When the (100) surface plane of tetragonal intermetallic LiLaMg$_2$ (P4$_2$/mmc) is calculated with r²SCAN, the surface formation energy is 0.8 J/m2. When the (331) surface plane of cubic Rh$_2$As (rhodium arsenide) (Fm$\bar{3}$m) is calculated with r²SCAN, the surface formation energy is 1.7 J/m2. When the (101) surface plane of monoclinic Sr$_3$Ca$_3$HfSn$_5$O$_{18}$ (P2$_1$/m) is calculated with r²SCAN, the surface formation energy is 1.2 J/m2. We ran r²SCAN on the (10$\bar{1}$3) surface plane of trigonal TiSiC$_2$ (P3m1) (remark: may be polar) and found that its surface formation energy is 2.0 J/m2. When the (111) surface of HfMo2 (Fd-3m) is calculated with r²SCAN, the surface formation energy is 3.0 J/m2. When the (20-1) surface of PbAuF5 (C2/c) is calculated with r2SCAN+rVV10, the surface formation energy is 0.4 J/m2. When the (511) surface plane of cubic Fe$_5$AlS$_8$ (iron aluminum sulfide) (F$\bar{4}$3m) (treated as non-magnetic) is calculated with GGA-PBEsol, the surface formation energy is 1.0 J/m2. We ran r²SCAN on the (40-1) surface of Ta4CN (C2/m) and found that its surface formation energy is 3.0 J/m2. When the (211) surface plane of tetragonal Li$_2$Ti$_3$Pd$_2$CuIn$_3$ (I$\bar{4}$m2) is calculated with r²SCAN (remark: may be polar), the surface formation energy is 1.6 J/m2. When the (10-13) surface of CoMn2N3 (P-3m1) is calculated with r²SCAN, the surface formation energy is 1.3 J/m2. When the (112) surface plane of tetragonal intermetallic NbFeRuAl (P4/nmm) (treated as non-magnetic) is calculated with r²SCAN, the surface formation energy is 2.9 J/m2. When the (112) surface of HgZnGeS4 (I-4) is calculated with r2SCAN+rVV10, the surface formation energy is 0.6 J/m2.